With r2SCAN+rVV10, we obtain for triclinic C$_{9}$H$_{8}$O$_{4}$S in P-1 a mean Bader charge (C) of 0.32 e, a mean Bader charge (H) of 0.23 e, a mean Bader charge (O) of -1.24 e and a mean Bader charge (S) of 0.21 e.
With r2SCAN+rVV10, we obtain for triclinic C$_{10}$H$_{12}$Br$_{7}$Mo$_{3}$S$_{8}$ in P-1 an electrons per atom (filled shells, Br 4p) of 5.3 and a band centre from the valence band top (filled shells, Br 4p) of -3.17 eV.
Calculations on Zr3Pd2Al4 in C2/m with r2SCAN yield a unscreened plasma energy of free electrons of 2.94 eV, a least unscreened plasma energy over polarisations of 2.51 eV, a lowest plasmon of 15.58 eV, a sunlight absorbed by an opaque piece of 46 %, a daylight through a 10 nm film of 27 % and a width of hyperbolic range of 0.00 eV.
With r2SCAN, we obtain for monoclinic Ca$_{2}$GdTaO$_{6}$ in Pc a hole mass (at 9° from the normal to the ab plane) of 4.9 m_e, a hole mass (along b) of 8.0 m_e and a hole mass (at 9° from a) of 11 m_e.